PBE0-D3(BJ)//ωB97X-D3(BJ) gives the gas-phase ion-pair formation e⁻ + HfCl2(NEtMe) → HfCl(NEtMe)⁺ (rearranged) + Cl⁻ + e⁻ (remark: not checked against measurements) a thermodynamic energy threshold E<sub>thr</sub> at 0 K of 7.77 eV.
PBEsol + transition-state theory with r2SCAN vibrations gives a single Lu adatom on the Lu-terminated (100) surface of C15-Al<sub>2</sub>Lu (ideal cut, lowest-energy termination) (remark: the same calculation in r2SCAN missed its lab check on pure metals' adatoms; its lowest form is Lu on Al's site plus Al adatom; this ideal face wouldn't be stable in equilibrium) a log10 of the single-defect diffusivity D in cm²/s at T = 300 °C along the slower of two orthogonal in-plane directions of -14.0, a log10 of the surface mass-transport diffusivity δD (cm³/s) at 100 °C along the slower of two perpendicular surface axes of the stoichiometric crystal of -35.1, a log10 of the surface mass-transport diffusivity δD (cm³/s) at 300 °C along the slower of two perpendicular surface axes of the stoichiometric crystal of -26.3 and a log10 of the surface mass-transport diffusivity δD (cm³/s) at 400 °C along the slower of two perpendicular surface axes of the stoichiometric crystal of -23.8.
LAK on r2SCAN geometries gives a Ga atom (neighbours O at 1.84, 1.85 and 1.87 Å; H at 1.59 Å; nearest metal Zn at 2.69 Å; 1.59 Å from the defect) at an O vacancy holding two H (charge 0; as two H on metals; the missing O was bonded to 1 In, 1 Ga and 1 Zn; nearest metals Ga at 1.9 Å, Zn at 2.3 Å, In at 2.5 Å, Ga at 2.8 Å and Ga at 3.1 Å) in non-crystalline InGaZnO<sub>4</sub> (remark: such values missed their lab check; a learned potential made the glass; includes a lasting rearrangement of the glass) a ⁷¹Ga quadrupole coupling C_Q (eQV_zz/h) of -14.1 MHz and a quadrupole asymmetry parameter η of 0.69.
r2SCAN-D4//ωB97X-D3(BJ) gives the gas-phase ion-pair formation e⁻ + CoCp(CNMe) → CoCp⁺ + CNMe⁻ (as loosely held pieces) + e⁻ (CNMe: methyl isocyanide) (remark: not checked against measurements) a thermodynamic energy threshold E<sub>thr</sub> at 0 K of 9.35 eV.
RPA@PBEsol//r2SCAN+rVV10 predicts that atomic O adsorbed on α-cristobalite SiO2(101) with 2.4 OSiMe3 and 2.4 OH per nm² (coverage 0.61 per nm²) (remark: not checked against measurements; distant slab atoms move, so it may depend on the cell's size; one of several forms of this termination; at best metastable, as a reacted form is lower in r2SCAN+rVV10; a bond of the surface opens) has an adsorption energy (negative if bound) of -1.14 eV.
r2SCAN+rVV10 predicts that one Ag atom on free-standing single-layer trigonal-prismatic (1H) MoS<sub>2</sub> with one top-face S vacancy, at 6% biaxial tensile strain (at the transition state for passing through) has an out-of-plane position relative to the sheet centre plane of 1.04 Å, a Bader charge on the Ag atom of 0.25 e, a Hirshfeld spin population of Ag, N↑ − N↓ of 0.01 Bohr magnetons, a total magnetic moment of 1 Bohr magnetons, a nearest-neighbor Ag–S distance of 2.25 Å and a nearest-neighbor Ag–Mo distance of 2.75 Å.
RPBE on r2SCAN geometries gives a Zr atom occupying an Al lattice site in TiAl<sub>3</sub> (titanium trialuminide) [I4/mmm] (the lowest of the inequivalent sites, rich limits set by the pure elements or spontaneous vacancies, ignoring other compounds) (remark: not checked against measurements) a Zr impurity formation energy in the Ti-rich limit, referenced to bulk Zr of -0.06 eV and a Zr impurity formation energy in the Al-rich limit, referenced to bulk Zr of 0.46 eV.
scalar-relativistic PBE0 gives a neutral Kr atom interacting with a neutral Cd atom in vacuum (lowest electronic state found, head-on collision, by centre-of-mass energy) (remark: not checked against measurements) a distance of closest approach at 1000 eV of 0.670 Å and a distance of closest approach at 3000 eV of 0.4733 Å.
CCSD(T)//ωB97X-D3(BJ) gives the gas-phase dissociative ionization e⁻ + LaH(OMe)2 → La(OMe)2⁺ + H + 2 e⁻ (remark: not checked against measurements) a thermodynamic energy threshold E<sub>thr</sub> at 0 K of 7.54 eV.
r2SCAN + dilute-defect thermodynamics predicts that the Si self-interstitial in Mo<sub>5</sub>Si<sub>3</sub> (pentamolybdenum trisilicide) [I4/mcm] (remark: not checked against measurements) has a low-T effective defect formation energy, E<sub>f</sub>^eff, for the on-stoichiometry crystal of 5.00 eV.
HSE06 (partly with r2SCAN force constants) + T-matrix and Boltzmann transport predicts that a Ge atom occupying a P lattice site in cubic gallium(III) phosphide (charge -1, no free-carrier scattering, 1e20 defects/cm³) (remark: the same calculation in r2SCAN missed its lab check on dopants that give free carriers) has a lattice thermal conductivity at 300 K with defect scattering from the mass difference only of 79.4 W/m-K.
harmonic transition-state theory on optB88-vdW//rev-vdW-DF2 predicts that the reaction CH3CH2CH2C* → CH3CH2CHC* + H* on Co/Si-terminated CoSi(100) (remark: the same calculation in rev-vdW-DF2 missed its lab check on barriers) has a base-10 logarithm of the forward reaction rate constant in s⁻¹ at 200 °C of 6.2, a base-10 logarithm of the forward reaction rate constant in s⁻¹ at 300 °C of 7.5, a base-10 logarithm of the forward reaction rate constant in s⁻¹ at 400 °C of 8.5 and a log10(k<sub>rev</sub>/s⁻¹) at 300 °C, per site at unit coverages of 9.5.
r2SCAN predicts that an O atom (bonded to 1 In and 2 Ga; 2.37 Å from the defect) at an O vacancy holding two H (charge 0; as two H on metals; the missing O was bonded to 3 Ga; nearest metals Ga at 2.0 Å, Ga at 2.0 Å, Ga at 2.5 Å, Ga at 3.2 Å and Ga at 3.6 Å) in amorphous In-Ga oxide (In:Ga = 1:5) (remark: such values missed their lab check; a learned potential made the glass; the sign means little, as η is near 1) has an oxygen-17 quadrupolar coupling C_Q of -4.88 MHz and a quadrupole asymmetry parameter η of 0.91.
r2SCAN+rVV10 gives a neutral Ga atom on Si's site in H-terminated Si(001)-(2×1) under +3.0% in-plane strain (2.51 nm² cell) a mean distance from gallium in the sixth atomic layer to its bonded host neighbours of 2.41 Å, a mean length of the Ga atom's bonds to the host (in the ninth atomic layer) of 2.41 Å and a mean length of the Ga atom's bonds to the host (in the top atomic layer, without that site's H) of 2.41 Å.
ωB97M-V/C-PCM//B3LYP-D4 gives the aqueous cleavage of the B-O bond of BF2-OSi(OH)3 (a cluster model of borosilicate glass) by water (helped by H3PO4) (3 further explicit waters, etchant at 1 mol/L, associative path) (remark: this method missed its lab check) a Gibbs free energy barrier at 25 °C (largest rise from the reactants or any preceding minimum, including off-path minima) of 33.6 kJ/mol and a log₁₀(k<sub>TST</sub>/s⁻¹) per bond (25 °C, [etchant] = 1 M) of 6.9.
r2SCAN+rVV10 gives CO<sub>2</sub> adsorbed on bare bixbyite-structured In<sub>2</sub>O<sub>3</sub>(111) (coverage 0.56 per nm², intact) an adsorbate net charge from Bader analysis of -0.23 e and a change in vacuum level on adsorption of 0.71 eV.
RPBE gives RhAl (rhodium aluminide) [Pm-3m] a unit-cell edge length a of 3.019 Å. When it is measured, a = 2.986 Å (CsCl type).
RPBE//r2SCAN+rVV10 gives the reaction Cl(g) → Cl(surface) on Pt(111) + 1.2 Cl/nm² (adsorbed on the bare surface) (0.80 nm² cell) (remark: r2SCAN+rVV10 missed its lab check; r2SCAN+rVV10's magnetism here may be an artefact) an average ΔE of reaction over the coverage range from zero to the present coverage of -2.18 eV.
a collision-limit estimate on r2SCAN-D4//PBE0-D3(BJ) predicts that the gas-phase reaction Bi(SiH3)3 → Bi(SiH3)2 + SiH3 (remark: not checked against measurements) has a log10 k<sub>∞</sub> (s⁻¹), upper bound, 200 °C of -4.4, a log10 k<sub>∞</sub> (s⁻¹), upper bound, 300 °C of -0.4 and a log10 k<sub>∞</sub> (s⁻¹), upper bound, 400 °C of 2.4.
HSE06 on r2SCAN geometries gives a Zn atom (bonded to 4 O; 3.80 Å from the defect) at an O vacancy (charge +2; the missing O was bonded to 2 In and 2 Zn; nearest metals Zn at 2.1 Å, In at 2.3 Å, In at 2.5 Å, Zn at 3.0 Å and Zn at 3.1 Å) in amorphous InZnO_x (In/Zn = 1/1) (remark: such values missed their lab check; a learned potential made the glass) a ⁶⁷Zn quadrupolar coupling constant C_Q of -8.7 MHz.
DD-RSH-CAM predicts that a vanadium atom occupying a Hf lattice site in polar orthorhombic hafnium dioxide [Pca2<sub>1</sub>] (remark: a charge may not be stable; the carriers may be the host's own; this method missed its lab check) has a lowest charge state that is stable of -3 e.
r2SCAN+rVV10 predicts that Hf<sub>0.5</sub>Zr<sub>0.5</sub>O<sub>2</sub>:B (Pca2₁, 12.5% cation-site substitution, 3.12% of O sites vacant for charge balance) (stress-free, one quasi-random Hf14Zr14B4O62 cell) has an effective coordination number (ECN) of B of 3.0, a d<sub>mean</sub>(B), bond length of 1.384 Å, an effective coordination number (ECN) of Hf of 6.5, a d<sub>mean</sub>(Hf), bond length of 2.124 Å, an effective coordination number (ECN) of Zr of 6.5 and a d<sub>mean</sub>(Zr), bond length of 2.133 Å.
HSE06 on r2SCAN geometries gives Cu_i at the 90° Ga-core Shockley partial in GaAs (gallium(III) arsenide) [F-43m] (Burgers vector 1/6⟨112⟩, line along ⟨110⟩, glide plane (111), core structure: glide set, with the double-period reconstruction, one defect per 16.0 Å of line) (remark: not checked against measurements) a ground-state charge of the core-segregated defect with E<sub>F</sub> at the middle of the band gap of 1 e and a thermodynamically stable defect charge state in bulk, midgap Fermi level of 1 e.
r2SCAN+rVV10 gives the reaction Zn(OCH3)* + F* + Si(CH3)3(OCH3)(g) → Zn(OCH3)2* + SiF(CH3)3(g) at a top Zn atom (originally bonded to 4 F and 1 O) on fluorinated wurtzite ZnO (10-10) surface with an F coverage of 11.9 nm⁻² (1.34 nm² cell) (remark: not checked against measurements; the surface is metastable, as it has a lower form) a ΔE<sub>rxn</sub> for the ligand-uptake step of -0.48 eV.
r2SCAN with semicore states predicts that an O atom (bonded to 2 Ga and 2 Zn at 1.84 to 2.42 Å) in amorphous GaZnO_x (Ga/Zn = 1/2) (defect-free, quenched sample 1) (remark: such values missed their lab check; a learned potential made the glass) has an oxygen-17 quadrupolar coupling C_Q of 4.61 MHz.
RPBE gives interstitial C in Al<sub>3</sub>Y [P6<sub>3</sub>/mmc] (remark: not checked against measurements) a defect formation energy relative to the lowest-energy C site at the Al-rich limit where a native defect becomes spontaneous of 0.00 eV, a defect formation energy relative to the lowest-energy C site at the Y-rich limit where a native defect becomes spontaneous of 0.00 eV and a formation energy relative to the most stable C site, at the midpoint of the chemical potential range of 0.00 eV.
HSE06 on r2SCAN geometries gives a Ga atom (bonded to 4 O; 2.99 Å from the defect) at interstitial H (charge +1; as a hydroxyl; nearest metals In at 2.4 Å, In at 2.8 Å, In at 2.8 Å, In at 2.9 Å and Ga at 3.0 Å) in amorphous mixed oxide of indium, gallium and zinc in the atomic proportions 4:1:1 (remark: such values missed their lab check; a learned potential made the glass) a ⁷¹Ga quadrupole coupling C_Q (eQV_zz/h) of -18.9 MHz.
r2SCAN+rVV10 predicts that the reaction SiH2Cl2 → SiH2Cl* + Cl* on amorphous Al<sub>2</sub>O<sub>3</sub> surface with an OH density of 7.2 nm⁻² (1.11 nm² cell) (remark: this method missed its lab check on barriers; one patch of a glass that a learned potential made; other bonds change too; the slab has a lower form) has a transition-state energy relative to the separated reactants of -0.60 eV.
HSE06 predicts that Sc<sub>3</sub>TlC [Pm-3m] (r2SCAN structure) (remark: its Fermi surface is small, so slight doping could change this greatly) has a ρ₀λ product (constant mean free path approximation) of 366 ×10⁻¹⁶ Ω m².
r2SCAN predicts that the H–Mg complex (H<sub>i</sub>–Mg<sub>Si</sub>) in 4H-silicon carbide (4H polytype, charge -1, on the Si site with 4 C at 1.88 to 1.89 Å) has a ⟨q<sub>Bader</sub>⟩ over 2 Si atoms at 3.1 Å from the defect centre of 2.75 e, a ⟨q<sub>Bader</sub>⟩ over 3 Si atoms at 3.3 Å from the defect centre of 2.75 e, a ⟨q<sub>Bader</sub>⟩ over 2 C atoms at 3.3 Å from the defect centre of -2.73 e, a Bader atomic charge at a single C site (distance to defect centre: 3.5 Å) of -2.74 e and a ⟨q<sub>Bader</sub>⟩ over 2 Si atoms at 3.5 Å from the defect centre of 2.73 e.
PBE0-D3(BJ)//ωB97X-D3(BJ) predicts that gaseous TaCl(OMe)⁻ (triplet, anion of: chloro(methoxo)tantalum) (remark: the singlet is spin-contaminated, so the true gap is probably about twice this; a ground state's spin is unsure) has an electronic energy of the singlet state with respect to the triplet state of 0.22 eV.
r2SCAN on r2SCAN+rVV10 geometries predicts that reacted HF (split into F (on Si) and H (on Si)) on clean NiSi(010) (Pnma setting, b the shortest axis) (coverage 0.89 per nm²) (remark: the thin slab distorts; the surface is metastable, as it has a lower form; other products may be lower) has a Φ (with adsorbate) of 4.95 eV.